DFT results

transition-state theory on r²SCAN-D4//PBE0-D3(BJ) gives the gas-phase reaction GaH2(OtBu) → GaH + tBuOH (remark: not checked against measurements) a decadic logarithm of k∞ in s⁻¹ at a temperature of 200 °C of -10.1, a decadic logarithm of k∞ in s⁻¹ at a temperature of 300 °C of -5.9 and a decadic logarithm of k∞ in s⁻¹ at a temperature of 400 °C of -3.0.
PBE0-D3(BJ)//ωB97X-D3(BJ) predicts that the formation of the C₂H₃F⁺/H⁻ ion pair in electron collisions with free CH₂FCH₂ molecules (parent molecule: 2-fluoroethyl radical) (remark: not checked against measurements) has a thermodynamic threshold energy at 0 K of 10.92 eV.
LAK on r²SCAN geometries gives an O atom (bonded to 2 In and 1 Ga; 3.05 Å from the defect) at an O vacancy holding one H (charge +1; as H on metal; the missing O was bonded to 1 In, 1 Ga and 1 Zn; nearest metals Ga at 1.7 Å, Zn at 2.1 Å, In at 2.1 Å, In at 3.6 Å and In at 3.8 Å) in a-In–Ga–Zn–O with cation ratio In:Ga:Zn = 2:1:1 (remark: such values missed their lab check; a learned potential made the glass) a ¹⁷O quadrupole coupling constant (C_Q) of 4.94 MHz.
BEEF-vdW on rev-vdW-DF2 geometries predicts that an ordered monolayer of the phosphonic acid C8H19O3P (R-PO(OH)2 → RPO3* + H2, R = octyl) on bare Au(111) (3.92 molecules per nm², 2 per cell) (remark: not checked against measurements; without the herringbone reconstruction) has a grafting energy per molecule from the vapour onto the ungrafted surface (favourable when negative) of 1.20 eV and a Φ_bare of 5.39 eV.